At the r²SCAN+U level, NiV$_{2}$O$_{10}$Se$_{2}$ (No. 2) shows an occupation n_2p per O atom of 4.8 and a centre of gravity of the occupied O 2p states with respect to the top of the valence band of -2.92 eV.
At the DFT-r2SCAN level, Rh$_{6}$La$_{3}$Ge$_{5}$ (No. 59) shows a ρ × λ (worst axis) of 39.6 ×10⁻¹⁶ Ω m².
According to r²SCAN+rVV10, MnSr$_{2}$BaSe$_{4}$ (No. 63) has an average Bader volume of Ba of 29.0 Å3, an average Bader volume of Sr of 19.1 Å3, an average Bader volume of Mn of 14.8 Å3 and an average Bader volume of Se of 39.4 Å3.
According to DFT-r2SCAN, CuNiMgSc (No. 216) has an occupation n_3d per Sc atom of 2.1, a centre of gravity of the occupied Sc 3d states with respect to the Fermi energy of -2.00 eV, an occupation n_3d per Ni atom of 9.0, a centre of gravity of the occupied Ni 3d states with respect to the Fermi energy of -1.71 eV, an occupation n_3d per Cu atom of 9.7 and a centre of gravity of the occupied Cu 3d states with respect to the Fermi energy of -3.36 eV.
At the r²SCAN with spin–orbit coupling level, C24H18N4 (P-1) shows a hole-band spin splitting of 0.00 meV, a valence-band spin-splitting constant of 0.00 eV Å, a SOC-induced conduction-band spin splitting of 0.00 meV and a SOC-induced spin-splitting parameter α (conduction band) of 0.00 eV Å.
According to r²SCAN+U, Fe-langasite NbFe$_{3}$Sr$_{3}$Si$_{2}$O$_{14}$ has a Pugh's ductility index (B/G) of 2.68, a speed of longitudinal sound waves of 5.77 km s⁻¹, a transverse acoustic velocity of 2.88 km s⁻¹, a Debye sound velocity v$_{D}$ of 3.23 km s⁻¹, a Debye temperature θ$_{D}$ of 405 K and a minimum lattice thermal conductivity of 1.1 W m⁻¹ K⁻¹.
According to DFT-r2SCAN, Bi$_{2}$PtFeHf$_{2}$ (No. 122) has a C$_{11}$ of 224 GPa, a C$_{12}$ of 94.5 GPa, a C$_{13}$ of 88.0 GPa, a C$_{33}$ of 229 GPa, a C$_{44}$ of 55.0 GPa and a C$_{66}$ of 48.5 GPa.
At the DFT-r2SCAN level, RhY$_{2}$SrO$_{6}$ (No. 14) shows an occupation n_4d per Y atom of 1.2, a centre of gravity of the occupied Y 4d states with respect to the top of the valence band of -3.49 eV, an occupation n_4d per Rh atom of 6.9, a centre of gravity of the occupied Rh 4d states with respect to the top of the valence band of -3.18 eV, an occupation n_2p per O atom of 5.0 and a centre of gravity of the occupied O 2p states with respect to the top of the valence band of -3.01 eV.
According to DFT-r2SCAN, TlSi$_{3}$BO$_{8}$ (No. 2) has a formation energy per atom of -2.7 eV per atom.
At the DFT-r2SCAN level, InMg$_{2}$La$_{3}$ (No. 123) shows a net magnetization of 0.0 μB per atom.
According to DFT-r2SCAN, MoNb$_{5}$Ta$_{2}$ (No. 139) has an ω$_{p}$ of 7.23 eV, a √⟨v_F²⟩ of 5.46 ×10⁵ m/s, an electrical resistivity times electron MFP of 5.48 ×10⁻¹⁶ Ω m², a lowest plasma frequency ω$_{p}$ of 6.55 eV, a Drude plasma energy (maximum over directions) of 7.55 eV and a resistivity–mean free path product along the best axis of 4.94 ×10⁻¹⁶ Ω m².
According to DFT-r2SCAN, NdBi2O4I (P4/mmm) has a mean Bader charge on neodymium atoms of 2.26 e, a mean Bader charge on bismuth atoms of 1.83 e, a mean Bader charge on oxygen atoms of -1.32 e and a mean Bader charge on iodine atoms of -0.65 e.
According to r²SCAN+U, V$_{2}$AmCr$_{2}$La$_{3}$O$_{12}$ (No. 3) has a m*$_{DOS}$ (electrons) of 14 m0, an effective conduction band density of states (300 K) of 1.4e+21 cm^-3, an energy offset of the next same-spin conduction band of 0.52 eV, an effective hole mass of 9.3 m0, a valence-band density-of-states effective mass of 9.3 m0 and a valence band effective density of states N$_{v}$ at 300 K of 7.1e+20 cm^-3.
At the DFT-r2SCAN level, Al$_{4}$Rh$_{3}$Ru (No. 47) shows a C$_{44}$ of 134 GPa, a C$_{55}$ of 127 GPa and a C$_{66}$ of 128 GPa.
According to DFT-r2SCAN, Pd$_{4}$BBi (No. 15) has a C$_{44}$ of 47.6 GPa, a C$_{55}$ of 36.9 GPa, a C$_{66}$ of 42.6 GPa, a C$_{15}$ of -0.7 GPa, a C$_{25}$ of 3.8 GPa and a C$_{35}$ of -3.7 GPa.
According to DFT-r2SCAN, SnNi$_{4}$Ca$_{2}$Si (No. 164) has an atomic volume of 18 Å^3/atom.
According to r²SCAN+rVV10, C23H13NO2 (P21/m) has a principal component of the electric field gradient at the nitrogen site of -9.40 ×10²¹ V/m², an EFG asymmetry (N) of 0.21, an absolute value of the nuclear quadrupole coupling constant of nitrogen of 4.65 MHz and a position of the highest-frequency peak in the nitrogen NQR spectrum of 3.73 MHz.
According to r²SCAN+U, MnAl2Sb2(PO4)6 (R-3) has an average Bader volume of Mn of 12.2 Å3, an average Bader volume of Al of 3.1 Å3, an average Bader volume of Sb of 8.4 Å3, an average Bader volume of P of 2.7 Å3 and an average Bader volume of O of 15.3 Å3.
At the DFT-r2SCAN level, Mo$_{4}$V$_{5}$Nb (No. 123) shows a λ at the reflectance dip of 420 nm and a reflectance at the local minimum of the reflection spectrum of 55 %.
According to DFT-r2SCAN, Sn$_{2}$InIr$_{2}$RhY$_{3}$ (No. 38) has a formation energy per atom of -0.9 eV per atom.
At the DFT-r2SCAN level, GaPt$_{2}$Ba (No. 194) shows a ρ × λ (worst axis) of 70.8 ×10⁻¹⁶ Ω m².
At the DFT-r2SCAN level, Li5IrO4 (C2/m) shows an energy separation to the next valence band of the same spin of 0.52 eV.
According to DFT-r2SCAN, Ta5Pd2 (I4/mmm) has an optical absorption per unit volume of a small spherical particle in water between 400 and 700 nm of 12 μm²/μm³ and an optical absorption per unit volume of a small spherical particle in water between 700 and 1350 nm of 5.2 μm²/μm³.
According to DFT-r2SCAN, Pd6In2P (P-62m) has an occupation n_4d per Pd atom of 9.3, a centre of gravity of the occupied Pd 4d states with respect to the Fermi energy of -2.93 eV, an occupation n_5s per In atom of 1.1, a centre of gravity of the occupied In 5s states with respect to the Fermi energy of -6.17 eV, an occupation n_5p per In atom of 2.0 and a centre of gravity of the occupied In 5p states with respect to the Fermi energy of -3.27 eV.